{"compound": "IrMnZr2", "space_group": "#123", "method": "r2SCAN with spin–orbit coupling", "MCA constant [MJ/m³]": -0.12, "E_MAE [meV per magnetic atom]": -0.053}
{"compound": "IrSrBa", "space_group": "#11", "method": "r2SCAN+rVV10", "resistivity–mean free path product along the worst axis [×10⁻¹⁶ Ω m²]": 63.3}